Computed values

- Mg4O5V (#87): r2SCAN+rVV10 density-of-states mass of the electrons 0.38 mₑ, density-of-states mass of the holes 26.25 mₑ, electrons' least distance to the next band, among the states near their edge 0.93 eV, electron mass in the lightest direction 0.37 mₑ, electron mass in the heaviest direction 0.43 mₑ, distance from the electrons' edge to the other spin's 0.00 eV
- Cu2GaBSe4 (I-4): DFT-r2SCAN density-of-states mass of the electrons 0.14 mₑ, density-of-states mass of the holes 1.22 mₑ, electrons' least distance to the next band, among the states near their edge 0.66 eV, electron mass in the lightest direction 0.15 mₑ, electron mass in the heaviest direction 0.15 mₑ, distance from the electrons' edge to the other spin's 0.00 eV
- kyanite (Al2O5Si): r2SCAN, without spin-orbit coupling, at 300 K density-of-states mass of the electrons 0.42 mₑ, density-of-states mass of the holes 4.59 mₑ
- AgAsCu2S4 (#31): DFT-r2SCAN density-of-states mass of the electrons 0.14 mₑ, density-of-states mass of the holes 1.87 mₑ, electrons' least distance to the next band, among the states near their edge 0.35 eV, electron mass in the lightest direction 0.14 mₑ, electron mass in the heaviest direction 0.17 mₑ, distance from the electrons' edge to the other spin's 0.00 eV